First-principles data

ordered In₀.₂Ga₀.₄Al₀.₄N [Cm]; GGA-PBEsol; ΔH_f: -0.8 eV per atom
ordered Mg₀.₅Zn₀.₅Ag [P4/mmm]; WC (remark: doubtful: it includes the strain energy of another functional's geometry); ΔH_f: -0.2 eV per atom